Calculated properties

Formula  System  Theory  Force pulling the C atom back toward the surface at 39.54 fs [eV/Å]  Force pulling the C atom back toward the surface at 51.78 fs [eV/Å]  Force pulling the C atom back toward the surface at 63.2 fs [eV/Å]
diamond(111), with one H on each top C atom  recoil ejection of C from the surface, single MD trajectory, 25.55 eV outward normal recoil of C (4 C-C surface bonds, depth 1.59 Å below the top atom), cell area 0.88 nm², 0 K  r2SCAN molecular dynamics  -0.21  0.12  0.13